First-principles data

According to r²SCAN, a CaPb2RuO6(01-12) slab (R-3, #148) (remark: perhaps lowered by a distortion) has a surface energy of 0.7 J/m².
According to r²SCAN, a K5Bi2Sb2(201) slab (C2/m, #12) has a surface energy of 0.2 J/m².
According to GGA-PBEsol, the (116) surface of SrRh2P2 (I4/mmm) has a surface energy of 1.0 J/m².
At the GGA-PBEsol level, a FeCoSn2(001) slab (P2/m, #10) shows a surface energy of 1.3 J/m².
At the r²SCAN level, the (2-1-12) surface of CaZn2F6 (P-31m) shows a surface energy of 0.6 J/m².
According to r²SCAN+rVV10, the (121) surface of Ag2InGaSe4 (I-4) has a surface energy of 0.6 J/m².
According to r²SCAN+rVV10, the (112) surface of Rb2TiTeS2 (Cmcm) has a surface energy of 0.3 J/m².
According to r²SCAN+rVV10, an AgCd2AlTe4(110) slab (I-4, #82) has a surface energy of 0.5 J/m².
At the r²SCAN level, a ZnBe3Se4(100) slab (P-43m, #215) shows a surface energy of 0.8 J/m².
According to r²SCAN+rVV10, an ordered AgTe0.5S1.5(021) slab (Cc, #9) has a surface energy of 0.4 J/m².
According to r²SCAN+rVV10, the (010) surface of CuGa3P2Se2 (Fmm2) has a surface energy of 1.1 J/m².
According to r²SCAN+rVV10, a (210) slab of irarsite (IrAsS) (P213, #198) has a surface energy of 2.1 J/m².
At the r²SCAN+rVV10 level, the (011) surface of Nb2O2(SO4)3 (Pna21) shows a surface energy of 0.7 J/m².
At the r²SCAN level, a VCo(110) slab (Fd-3m, #227) shows a surface energy of 2.5 J/m².
According to r²SCAN, a Co7Al3(310) slab (C2/m, #12) has a surface energy of 2.5 J/m².
According to r²SCAN+rVV10, a Ni4Pd5(001) slab (Immm, #71) has a surface energy of 2.2 J/m².